formula, space group, theory, formation energy per atom [eV per atom]
Ba2YMn3O8, P4/mmm, r2SCAN+U, -2.73
monoclinic TlCuRhCl6, "C2, no. 5", r2SCAN+rVV10, -0.91
tetragonal Ca2NiPt3Ga4, "P-4m2, no. 115", r2SCAN meta-GGA, -0.84
tetragonal Tl5IF8, "I-4, no. 82", r2SCAN meta-GGA, -1.78
Rb2HgO, Cm, r2SCAN+rVV10, -0.81
orthorhombic Sc2ZrZn8, "Immm, no. 71", r2SCAN meta-GGA, -0.30
tetragonal Ba8As4OF2, "I4/mmm, no. 139", r2SCAN+rVV10, -2.11
rhombohedral AgVF6, "R-3, no. 148", r2SCAN meta-GGA, -2.56
rhombohedral PaOBrCl, "R3m, no. 160", r2SCAN+rVV10, -2.71
Am2Zr2O7, Fd-3m, r2SCAN meta-GGA, -3.54
tetragonal Li2GdYF8, "I-4, no. 82", r2SCAN meta-GGA, -4.03
orthorhombic DyPdGa2, "Cmcm, no. 63", r2SCAN meta-GGA, -0.87
orthorhombic Ca2Au3Al5, "Cmc2_1, no. 36", r2SCAN meta-GGA, -0.60
tetragonal Y2MgCu3Ga4, "P-4m2, no. 115", r2SCAN meta-GGA, -0.46
tetragonal Bi2PuO4Cl, "P4/mmm, no. 123", r2SCAN meta-GGA, -2.11
orthorhombic Ti3Al2Sn, "Cmmm, no. 65", r2SCAN meta-GGA, -0.41
monoclinic Ca3Ni3(AsO4)4, "P2_1/c, no. 14", r2SCAN+U, -1.97
tetragonal Ba2SnBi4, "I4/mmm, no. 139", r2SCAN+rVV10, -0.57
monoclinic Rb3HoY2Se6, "C2/m, no. 12", r2SCAN+rVV10, -2.04
monoclinic NaGeTeO5, "C2/c, no. 15", r2SCAN meta-GGA, -1.49
rhombohedral RbGdSeS, "R3m, no. 160", r2SCAN+rVV10, -2.07
rhombohedral Na4Sc3MoO8, "R-3m, no. 166", r2SCAN+U, -2.89
trigonal RbTlZrBr6, "P-31c, no. 163", r2SCAN+rVV10, -1.54
tetragonal Sr3Au2In, "P4/mmm, no. 123", r2SCAN meta-GGA, -0.68